First-principles data

When vacancy-assisted silver migration in orthorhombic Ni2Si [#62] (on Ni's site, paired with a vacancy of Ni, axes b < a < c) is calculated with RPBE on r2SCAN geometries (remark: not checked against measurements), the E_b(solute–vacancy), with E_b > 0 for attraction is 0.21 eV.